Computed values

[DFT (r2SCAN)] N on C's site near the interface of nitrided SiO2 on the polar faces of 4H-SiC, d = 1.4 Å into 4H-SiC, interface 1, 4H-SiC (0001) (Si face)/nitrided SiO2 (remark: one site in one model; shallow levels aren't counted): charge state stable throughout the bandgap of 4H-SiC = 1 e